Simulation summary

When the gas-phase ligand exchange V(N(CH3)2)4 + AlCl3 → V(N(CH3)2)3Cl + Al(N(CH3)2)Cl2 is calculated with PBE0-D3(BJ)//ωB97X-D3(BJ) (remark: not checked against measurements), the reaction enthalpy at 298 K is -29.0 kJ/mol.
We ran RPBE on r2SCAN geometries on tin diffusion by exchange with a vacancy in hexagonal niobium(III) nitride (NbN) (space group P-6m2) (on N's site, paired with a vacancy of N) (remark: not checked against measurements) and found that its solute-vacancy binding energy (positive if they attract) is 0.51 eV.